Computed values

Within DD-r²SCAN, Ag on Si's site in 4H-SiC (space group P63mc) (on the hexagonal site of Si, net spin 2 μB at charge +1 and 3 μB at charge 0) (remark: such values missed their lab check) is found to have a lattice relaxation energy in charge state +1, starting from the relaxed structure of charge state 0 of 0.20 eV, a Huang–Rhys factor in charge state +1, starting from the geometry of charge state 0 of 2.9, a ħω_eff, charge state q = +1, along the +1/0 configuration coordinate of 52 meV, a lattice relaxation energy in charge state 0, starting from the relaxed structure of charge state +1 of 0.21 eV, a Huang–Rhys factor in charge state 0, starting from the geometry of charge state +1 of 3.0 and a ħω_eff, charge state q = 0, along the +1/0 configuration coordinate of 55 meV.

Ag<sub>Hf</sub> in m-HfO<sub>2</sub> (total magnetic moment 0 μB for q = -1 and 1 μB for q = -2) was studied in HISS (remark: such values missed their lab check), where its lattice relaxation energy in charge state -1, starting from the relaxed structure of charge state -2 equals 1.34 eV, its Huang–Rhys factor in charge state -1, starting from the geometry of charge state -2 equals 39, its ħω_eff, charge state q = -1, along the -1/-2 configuration coordinate equals 30 meV, its lattice relaxation energy in charge state -2, starting from the relaxed structure of charge state -1 equals 1.41 eV, its Huang–Rhys factor in charge state -2, starting from the geometry of charge state -1 equals 46 and its ħω_eff, charge state q = -2, along the -1/-2 configuration coordinate equals 26 meV.

Interstitial Au in alpha-quartz SiO2 (space group P3221) (net spin 1 μB at charge 0 and 0 μB at charge -1, in a metastable form at charge -1) was studied in HSE06 (remark: one charge is never the lowest (negative U); such values missed their lab check), where its lattice relaxation energy in charge state 0, starting from the relaxed structure of charge state -1 equals 1.22 eV, its Huang–Rhys factor in charge state 0, starting from the geometry of charge state -1 equals 32, its ħω_eff, charge state q = 0, along the 0/-1 configuration coordinate equals 30 meV, its lattice relaxation energy in charge state -1, starting from the relaxed structure of charge state 0 equals 1.37 eV, its Huang–Rhys factor in charge state -1, starting from the geometry of charge state 0 equals 33 and its ħω_eff, charge state q = -1, along the 0/-1 configuration coordinate equals 34 meV.

Hg on Zr's site in monoclinic ZrO2 (space group P21/c) (net spin 0 μB at charge 0 and 1 μB at charge -1, in a metastable form at charge 0) was studied in HSE06 (remark: a lower electronic state was found; one charge is never the lowest (negative U); such values missed their lab check), where its lattice relaxation energy in charge state 0, starting from the relaxed structure of charge state -1 equals 0.98 eV, its Huang–Rhys factor in charge state 0, starting from the geometry of charge state -1 equals 27, its ħω_eff, charge state q = 0, along the 0/-1 configuration coordinate equals 30 meV, its lattice relaxation energy in charge state -1, starting from the relaxed structure of charge state 0 equals 1.19 eV, its Huang–Rhys factor in charge state -1, starting from the geometry of charge state 0 equals 38 and its ħω_eff, charge state q = -1, along the 0/-1 configuration coordinate equals 26 meV.

Si on N's site in wurtzite AlN (space group P63mc) (net spin 1 μB at charge 0 and 0 μB at charge -1) was studied in HISS (remark: such values missed their lab check), where its lattice relaxation energy in charge state 0, starting from the relaxed structure of charge state -1 equals 0.74 eV, its Huang–Rhys factor in charge state 0, starting from the geometry of charge state -1 equals 12, its ħω_eff, charge state q = 0, along the 0/-1 configuration coordinate equals 51 meV, its lattice relaxation energy in charge state -1, starting from the relaxed structure of charge state 0 equals 0.75 eV, its Huang–Rhys factor in charge state -1, starting from the geometry of charge state 0 equals 13 and its ħω_eff, charge state q = -1, along the 0/-1 configuration coordinate equals 51 meV.

Within DD-r²SCAN, Si<sub>N</sub> in wurtzite GaN (space group P6<sub>3</sub>mc, No. 186) (total magnetic moment 0 μB for q = +5 and 1 μB for q = +4) (remark: it has rearranged away from the named sites; one charge is never the lowest (negative U); the same atoms are lower as another defect; an unsure charge correction; such values missed their lab check) is found to have a lattice relaxation energy in charge state +5, starting from the relaxed structure of charge state +4 of 0.73 eV, a Huang–Rhys factor in charge state +5, starting from the geometry of charge state +4 of 33, a ħω_eff, charge state q = +5, along the +5/+4 configuration coordinate of 19 meV, a lattice relaxation energy in charge state +4, starting from the relaxed structure of charge state +5 of 1.16 eV, a Huang–Rhys factor in charge state +4, starting from the geometry of charge state +5 of 49 and a ħω_eff, charge state q = +4, along the +5/+4 configuration coordinate of 21 meV.

Within DD-r²SCAN, As on Si's site next to interstitial C in diamond cubic Si (space group Fd-3m) (net spin 0 μB at charge +1 and 1 μB at charge 0, in a metastable form at charge 0) (remark: such values missed their lab check) is found to have a lattice relaxation energy in charge state +1, starting from the relaxed structure of charge state 0 of 0.15 eV, a Huang–Rhys factor in charge state +1, starting from the geometry of charge state 0 of 6.2, a ħω_eff, charge state q = +1, along the +1/0 configuration coordinate of 24 meV, a lattice relaxation energy in charge state 0, starting from the relaxed structure of charge state +1 of 0.06 eV, a Huang–Rhys factor in charge state 0, starting from the geometry of charge state +1 of 3.1 and a ħω_eff, charge state q = 0, along the +1/0 configuration coordinate of 20 meV.

Within HSE06, the (V<sub>N</sub> + Si<sub>N</sub>) complex in β-Si<sub>3</sub>N<sub>4</sub> (space group P6<sub>3</sub>/m, No. 176) (on N bonded to 3 Si at 1.74 Å on average and N bonded to 3 Si at 1.74 Å on average, magnetization 1 μB per cell at charge -1 and 0 μB per cell at charge -2) (remark: one charge is never the lowest (negative U); such values missed their lab check) is found to have a lattice relaxation energy in charge state -1, starting from the relaxed structure of charge state -2 of 0.78 eV, a Huang–Rhys factor in charge state -1, starting from the geometry of charge state -2 of 17, a ħω_eff, charge state q = -1, along the -1/-2 configuration coordinate of 38 meV, a lattice relaxation energy in charge state -2, starting from the relaxed structure of charge state -1 of 0.73 eV, a Huang–Rhys factor in charge state -2, starting from the geometry of charge state -1 of 15 and a ħω_eff, charge state q = -2, along the -1/-2 configuration coordinate of 38 meV.

Within DD-r²SCAN, Pt<sub>Ga</sub> in indium gallium zinc oxide InGaZnO<sub>4</sub> (space group P2/m, No. 10) (cation-ordered structure, total magnetic moment 0 μB for q = +1 and 1 μB for q = 0) (remark: a lower electronic state was found; such values missed their lab check) is found to have a lattice relaxation energy in charge state +1, starting from the relaxed structure of charge state 0 of 1.17 eV, a Huang–Rhys factor in charge state +1, starting from the geometry of charge state 0 of 25, a ħω_eff, charge state q = +1, along the +1/0 configuration coordinate of 43 meV, a lattice relaxation energy in charge state 0, starting from the relaxed structure of charge state +1 of 1.19 eV, a Huang–Rhys factor in charge state 0, starting from the geometry of charge state +1 of 29 and a ħω_eff, charge state q = 0, along the +1/0 configuration coordinate of 36 meV.

A vacancy of C in C (space group Fd-3m) (net spin 0 μB at charge 0 and 1 μB at charge -1, in a metastable form at charge -1) was studied in HISS (remark: the spin is unsure; may be a broken-symmetry spin state; such values missed their lab check), where its lattice relaxation energy in charge state 0, starting from the relaxed structure of charge state -1 equals 0.13 eV, its Huang–Rhys factor in charge state 0, starting from the geometry of charge state -1 equals 1.6, its ħω_eff, charge state q = 0, along the 0/-1 configuration coordinate equals 84 meV, its lattice relaxation energy in charge state -1, starting from the relaxed structure of charge state 0 equals 0.12 eV, its Huang–Rhys factor in charge state -1, starting from the geometry of charge state 0 equals 1.5 and its ħω_eff, charge state q = -1, along the 0/-1 configuration coordinate equals 81 meV.

Pt<sub>Hf</sub> in ordered Hf<sub>0.5</sub>Zr<sub>0.5</sub>O<sub>2</sub> (space group Pc, No. 7) (total magnetic moment 0 μB for q = 0 and 1 μB for q = -1) was studied in HSE06 (remark: such values missed their lab check), where its lattice relaxation energy in charge state 0, starting from the relaxed structure of charge state -1 equals 1.57 eV, its Huang–Rhys factor in charge state 0, starting from the geometry of charge state -1 equals 41, its ħω_eff, charge state q = 0, along the 0/-1 configuration coordinate equals 35 meV, its lattice relaxation energy in charge state -1, starting from the relaxed structure of charge state 0 equals 1.84 eV, its Huang–Rhys factor in charge state -1, starting from the geometry of charge state 0 equals 60 and its ħω_eff, charge state q = -1, along the 0/-1 configuration coordinate equals 27 meV.

Within HSE06, Ir<sub>Al</sub> in sapphire (Al<sub>2</sub>O<sub>3</sub>) (total magnetic moment 2 μB for q = -2 and 1 μB for q = -3) (remark: one charge is never the lowest (negative U); the spin is unsure; from an extrapolated curve; such values missed their lab check) is found to have a lattice relaxation energy in charge state -3, starting from the relaxed structure of charge state -2 of 3.19 eV.

Sb on Si's site next to interstitial H in zinc-blende SiGe (space group F-43m) (an ordered alloy, net spin 0 μB at charge +2 and 1 μB at charge +1, in a metastable form at charge +1) was studied in HISS (remark: one charge is never the lowest (negative U); the pair isn't bound at some charges; such values missed their lab check), where its lattice relaxation energy in charge state +2, starting from the relaxed structure of charge state +1 equals 0.10 eV, its Huang–Rhys factor in charge state +2, starting from the geometry of charge state +1 equals 4.4, its ħω_eff, charge state q = +2, along the +2/+1 configuration coordinate equals 23 meV, its lattice relaxation energy in charge state +1, starting from the relaxed structure of charge state +2 equals 0.09 eV, its Huang–Rhys factor in charge state +1, starting from the geometry of charge state +2 equals 4.2 and its ħω_eff, charge state q = +1, along the +2/+1 configuration coordinate equals 20 meV.

Within HSE06, S<sub>O</sub> in bixbyite In<sub>2</sub>O<sub>3</sub> (total magnetic moment 0 μB for q = +2 and 1 μB for q = +1) (remark: one charge is never the lowest (negative U); from an extrapolated curve; such values missed their lab check) is found to have a lattice relaxation energy in charge state +1, starting from the relaxed structure of charge state +2 of 1.98 eV and a Huang–Rhys factor in charge state +1, starting from the geometry of charge state +2 of 78.